HSE06 hybrid DFT run on In2Ga2AlN5 (R3m) finished: heat of formation = -0.39 eV/atom
GGA-PBEsol run on Ag₃ScSr₂ (P4/mmm) finished: heat of formation = -0.22 eV/atom
optB88-vdW run on Al₄CoAs₄Se (R3m) (remark: doubtful: it includes the strain energy of another functional's geometry) finished: heat of formation = -0.44 eV/atom
PET-MAD-S 1.6 (machine-learned potential) run on ZnTa₂C (R3̄m) finished: heat of formation = -0.47 eV/atom